DFT results

Crystal, Space group, System, Theory, Remark, Result
BaIn₄Bi₂, C2/m, -, HSEsol+SOC, -, calculated energy band gap 0.00 eV
Ba₃Bi₂O₈, R-3m, -, MACE-MPA-0 (machine-learned potential), -, Voigt–Reuss–Hill shear modulus 14.29 GPa; VRH Young's modulus 39.50 GPa; C11 73.29 GPa; C12 32.49 GPa; C13 45.33 GPa; C33 138.8 GPa
TaNiCoCu₃, R3m, -, DFT-PBEsol, -, longitudinal sound velocity vl (polycrystalline) 5.310 km s⁻¹; vt (polycrystal) 2.620 km s⁻¹; elastic-constant Debye temperature TD 383.2 K
TiV₂Ru, F-43m, at 6 GPa, DFT-HSE06, without LO-TO splitting, highest phonon wavenumber at q = 0 (without LO–TO splitting) 302 cm-1
TlCdRhCl6, P312, -1% biaxial strain in the (10-10) plane, DFT-HSE06, -, lowest zone-centre optic mode frequency (negative when imaginary) 31.12 cm-1
Sr₂MgP₂, Cmc2₁, -, DFT-PBEsol, -, average volume per atom 26.1 Å^3/atom
SnPb₂O₄, P1, "+4.5% biaxial strain in the (001) plane, other dimensions held", DFT-HSE06, -, calculated min. direct gap 2.718 eV
LuZnAsO, R-3m, -, DFT-r2SCAN, -, electron effective mass 0.28 m₀
ordered Mg₀.₂Hg₀.₈Se₀.₂Te₀.₈, Imm2, at 4 GPa, DFT-r2SCAN, -, average volume per atom 31.1 Å^3/atom
BaAl₂C₂, P-3m1, -, DFT-PBEsol, -, N(E) within ~0.2 eV of EF 0.285 states/eV per atom; Voigt–Reuss–Hill shear modulus 83.43 GPa; VRH Young's modulus 200.2 GPa; C11 219.5 GPa; C12 51.72 GPa; C13 49.99 GPa
AsF₃, Pna2₁, at 3 GPa, HSE06+D3(BJ), -, average volume per atom 13.8 Å^3/atom
Li₂TlGaSe₄, I-4, -, DFT-r2SCAN, -, lowest zone-centre optic mode frequency (negative when imaginary) 57.21 cm-1; average high-frequency dielectric constant 6.243; long-wavelength refractive index n∞ averaged over polarisation directions 2.498
ZrAuLi2, Pmm2, -, PET-MAD-S 1.6 (machine-learned potential), doubtful: it relaxed to a cell whose proportions differ from the given one's by over 8%, lowest zone-centre optic mode frequency (negative when imaginary) 109.4 cm-1
Ge2AsP, I41md, -, DFT-PBEsol, -, N(E) within ~0.4 eV of EF 0.252 states/eV per atom; maximum zone-centre phonon frequency ω_max of the modelled cell 312.0 cm-1; mixing enthalpy with respect to I4mm GeP and I4mm GeAs 14.27 meV per atom
Ba₂LaZrO₆, C2/m, -0.8% uniaxial strain along [010], DFT-PBEsol, -, "N(E) within ~0.2 eV of EF 0.961 states/eV per atom; strain energy Es 0.387 meV per atom; uniaxial stress (+ tensile, − compressive) -1.027 GPa"
ordered AlAs₀.₄P₀.₆, R3m, +1.5% biaxial strain in the (0001) plane, DFT-r2SCAN, -, lowest zone-centre optic mode frequency (negative when imaginary) 65.29 cm-1; average high-frequency dielectric constant 7.720; long-wavelength refractive index n∞ averaged over polarisation directions 2.778; signed birefringence (nε − nω) -0.028
HfNb, P2₁/m, -, PET-OMat-S (machine-learned potential), -, Voigt–Reuss–Hill shear modulus 28.08 GPa; VRH Young's modulus 77.99 GPa; νH 0.389; longitudinal sound velocity vl (polycrystalline) 3.720 km s⁻¹; vt (polycrystal) 1.588 km s⁻¹; elastic-constant Debye temperature TD 196.1 K
Mg₂ScTi₃C₂Sn₂, Fmmm, -, DFT-HSE06, -, calculated energy band gap 0.00 eV
Co₂B, I4/mcm, -, DFT-r2SCAN, without LO-TO splitting, highest phonon wavenumber at q = 0 (without LO–TO splitting) 529 cm-1
Zr2AuAg, Cmmm, -, DFT-HSE06, doubtful: it relaxed to a cell whose proportions differ from the given one's by over 8%, N(E) within ~0.2 eV of EF 0.755 states/eV per atom; average Fermi velocity 6.224 10⁵ m/s; Voigt–Reuss–Hill shear modulus 42.19 GPa; VRH Young's modulus 113.4 GPa; νH 0.344; longitudinal sound velocity vl (polycrystalline) 4.153 km s⁻¹
MoCo₂, Immm, +1% biaxial strain in the (001) plane, DFT-r2SCAN, -, longest Co bond length in the first coordination shell 2.654 Å; strain perpendicular to the (001) plane -0.635 %
Zr₃Ti₃Ge₂As, P-62m, -1% biaxial strain in the (0001) plane, DFT-HSE06, -, calculated energy band gap 0.00 eV
Cs₃Au₃P₂, R-3m, -, PET-OMat-S (machine-learned potential), -, C44 4.04 GPa; νH 0.396; longitudinal sound velocity vl (polycrystalline) 1.962 km s⁻¹; vt (polycrystal) 0.814 km s⁻¹; elastic-constant Debye temperature TD 84.55 K
Sr₄Ga₆O₁₂Te, I-43m, -, MACE-MPA-0 (machine-learned potential), -, longitudinal sound velocity vl (polycrystalline) 4.787 km s⁻¹; vt (polycrystal) 2.211 km s⁻¹; elastic-constant Debye temperature TD 272.9 K